First-principles data

We ran transition-state theory on r2SCAN+rVV10 on the reaction Mo(CO)2(NO)* + H2 → Mo(CO)(NO)(H2)* + CO on TiN(111), with a full layer of O in the places of the next N, and H on one O in three, carrying the product of O-H* + Mo(MeCp)(CO)2(NO) → O-Mo(CO)2(NO)* + MeCpH (0.93 nm² cell, gas at 10 Pa) (remark: not checked against measurements) and found that its Arrhenius desorption energy E_des of the gaseous product, T = 250 °C is 0.14 eV, its log10(A_des / s⁻¹) for the gaseous product at 250 °C is 13.8 and its lg(k_des/s⁻¹) for gaseous product desorption, T = 250 °C is 12.5.